Calculated properties

Crystal  Space group  Method  Remark  Relative energy (fluorite-type polymorph taken as zero) [meV/atom]
monoclinic ZrO2  -  PBE  doubtful: it includes the strain energy of another functional's geometry  -70.87
anatase HfO2  I4_1/amd, tetragonal  PBE  -  -96.30